We ran r²SCAN on the C vacancy (V_C) near the SiO2/4H-SiC(1-100) interface (in 4H-SiC, 3.8 Å from interface 2, site coordinated by 4 Si) (remark: one site in one model; the same calculation in HSE06 missed its lab check) and found that its effective correlation energy U (negative for negative-U behavior), charge state +1 is 0.27 eV, its effective correlation energy U (negative for negative-U behavior), charge state 0 is 1.01 eV and its effective correlation energy U (negative for negative-U behavior), charge state -1 is 0.06 eV.
We ran HSE on an O vacancy near the interface of SiO2 on Si0.75Ge0.25(110) strained to Si (2.4 Å into the amorphous SiO2 from interface 1, at a site bonded to 2 Si) (remark: one site in one model; not converged with the cell's size; this method missed its lab check) and found that its effective correlation energy U (negative for negative-U behavior), charge state +1 is -2.76 eV.